LDA gives tetragonal ZrO2 in P42/nmc with Al at 6.25% of the cation sites, compensating O vacancies at 1.56% and non-compensating O vacancies at 3.12% of the O sites (σ = 0, single SQS configuration, Zr30Al2O61) (remark: not checked against measurements) a shortest cell edge in the pseudocubic setting of 5.005 angstrom, an intermediate pseudo-cubic cell parameter of 5.009 angstrom and a largest pseudocubic lattice parameter of 5.084 angstrom.